Ag5Al6Ga in C2/m was studied in r2SCAN meta-GGA, where its permittivity at 633 nm (ε1) equals -21 and its permittivity at 633 nm (ε2) equals 20.
Within r2SCAN meta-GGA, Ba2O6ReTm in Fm-3m is found to have a permittivity at 633 nm (ε1) of 4.1 and a permittivity at 633 nm (ε2) of 0.05.